hybrid DFT (HSE06) run on Si vacancy near the interface of pseudomorphic Si0.5Ge0.5 on Si(001), d = 2.0 Å into Si from interface 1, 4 bonded Si neighbours (remark: one site in one model; shallow levels aren't counted; a nearby site is lower; a lower state of another sort isn't counted) finished: stable defect charge at E_F − E_V = 0, with E_V that of Si0.5Ge0.5 = 0.00 e, q(E_F = E_CBM), Si0.5Ge0.5 = -2 e
hybrid DFT (HSE06) run on a Si dangling bond (backed by two Si and one Ge) near the interface of HfO2/SiO2 on Si0.5Ge0.5(001) strained to Si, 0.6 Å into the Si0.5Ge0.5 from interface 1, the upper (001) face of Si0.5Ge0.5 against SiO2 (remark: one site in one model; shallow levels aren't counted) finished: stable defect charge at E_F − E_V = 0, with E_V that of Si0.5Ge0.5 = 0.00 e, q(E_F = E_CBM), Si0.5Ge0.5 = -1 e